Calculated properties

Y$_{2}$CI (space group P6$_{3}$/mmc) by r2SCAN+rVV10 → net spin moment 0.00 Bohr magnetons per atom